Calculated properties

A Ga atom (bonded to 5 O; 3.83 Å from the defect) at an O vacancy holding one H (charge -1; as H on metal; the missing O was bonded to 4 In; nearest metals In at 2.0 Å, In at 2.1 Å, In at 2.2 Å, In at 2.8 Å and Ga at 3.3 Å) in amorphous indium-gallium oxide (1:2 In:Ga) was studied in LAK on r2SCAN geometries (remark: such values missed their lab check; a learned potential made the glass; metals trap two of the electrons, and in HSE06 such forms are almost never as stable as charge +1; the sign means little, as η is near 1), where its quadrupole coupling C_Q of ⁷¹Ga equals -8.8 MHz.